Computed values

Within PBEsol, the TiWN2(11-20) surface (space group #187) (8.5 Å thin film) is found to have a surface energy of 3.14 J/m2. Within r²SCAN, the CuAl2-type Ta2Ni(101) surface (3.8 Å thin film) (remark: doubtful: it includes the strain energy of another functional's geometry) is found to have a surface energy of 2.86 J/m2.